{"formula": "Pt2RhMg3", "sg": "P-3m1, trigonal", "case": "neutral vacancy on the Rh sublattice, 48-atom host supercell, chemical potentials taken from the elemental phases", "xc": "rev-vdW-DF2", "remark": "doubtful: it includes the strain energy of another functional's geometry", "energy of formation [eV]": 0.43}
{"formula": "Rh2La3", "sg": "R-3, rhombohedral", "case": "neutral vacancy on the La sublattice (14-fold site), in the rhodium-rich limit, using a cell of 30 atoms", "xc": "LDA", "remark": "doubtful: it includes the strain energy of another functional's geometry", "energy of formation [eV]": 0.36}
{"formula": "Al5GaP6", "sg": "P-4m2, tetragonal", "case": "neutral vacancy on the P sublattice (site 2 of 3), 48-atom host supercell, chemical potentials taken from the elemental phases", "xc": "LDA", "remark": "doubtful: it includes the strain energy of another functional's geometry", "energy of formation [eV]": 4.27}
{"formula": "CaLaCuTe3", "sg": "Cmcm", "case": "neutral Ca vacancy, 36-atom cell, from the pure elements", "xc": "r²SCAN", "energy of formation [eV]": 4.64}
{"formula": "Zn5Cd2S6Te", "sg": "R3m, rhombohedral", "case": "neutral vacancy on the S sublattice (site 5 of 6), 42-atom host supercell, chemical potentials taken from the elemental phases", "xc": "GGA-PBEsol", "energy of formation [eV]": 3.33}
{"formula": "Al4NbZr", "sg": "F-43m, cubic", "case": "neutral vacancy on the Nb sublattice, 24-atom host supercell, chemical potentials taken from the elemental phases", "xc": "PET-MAD-S 1.6 (machine-learned potential)", "energy of formation [eV]": 2.76}
{"formula": "RuTiBa2O6", "sg": "P4/mmm, tetragonal", "case": "neutral Ti-on-Ba antisite defect, 30-atom host supercell, chemical potentials taken from the elemental phases", "xc": "r2SCAN+D3(BJ)-ATM", "energy of formation [eV]": 2.41}
{"formula": "In5S8", "sg": "I-4m2, tetragonal", "case": "neutral vacancy on the S sublattice (4-fold site), in the sulfur-rich limit, using a cell of 26 atoms", "xc": "r2SCAN+D3(BJ)-ATM+SOC", "remark": "doubtful: it includes the strain energy of another functional's geometry", "energy of formation [eV]": -0.69}